Crystal & System & Theory & Result \\
\hline
reactant complex of the gas-phase protolysis TaH3Cp2 + HI → TaH2Cp2I + H2 & 2S+1 = 1 & ωB97X-D3(BJ) & Ta-H distance (bond that the reaction breaks) 1.78 Å; Ta-H Mayer bond order (bond that the reaction breaks) 0.77; H-I distance (bond that the reaction breaks) 1.68 Å; H-I Mayer bond order (bond that the reaction breaks) 0.79; Ta-I distance (bond that the reaction forms) 4.29 Å; Ta-I Mayer bond order (bond that the reaction forms) 0.10 \\
gas-phase formation of TaH$_{4}$(CH$_{3}$O) and BH$_{2}$OCH$_{3}$ from TaH$_{3}$(CH$_{3}$O)$_{2}$ and BH$_{3}$ via ligand exchange & - & ωB97X-D3(BJ) & Ta-H distance (new bond in the first product) 1.75 Å; Ta-H Mayer bond order (new bond in the first product) 0.97; Hirshfeld charge on the Ta in the first product 0.60 e; B-O distance (new bond in the second product) 1.34 Å; B-O Mayer bond order (new bond in the second product) 1.38; Hirshfeld charge on the B in the second product 0.19 e \\